formula  symmetry  system  method  result
Ag1 Au2 Cu1 Si2 Te8 Zn2  P1, triclinic  -  Boltzmann equation in r2SCAN  ⟨Γ/ω⟩ (phonon BTE, r2SCAN, 300 K) 9.78 %
Si1 Te4 Tl2 Zn1  I-42m, tetragonal  temperature: 300  Boltzmann equation in r2SCAN  ⟨Γ/ω⟩ (phonon BTE, r2SCAN, 300 K) 20.84 %
Cr1 In1 O3  R-3, rhombohedral  temperature: 300  Boltzmann equation in r2SCAN  ⟨Γ/ω⟩ (phonon BTE, r2SCAN, 300 K) 1.10 %; proportion of κL due to wave-like phonon tunnelling at 300 K (Boltzmann equation, r2SCAN) 1.00 %
As1 Sb1 Te3  R3m, rhombohedral  temperature: 300  Boltzmann equation in r2SCAN+rVV10  ⟨Γ/ω⟩ (phonon BTE, r2SCAN, 300 K) 13.90 %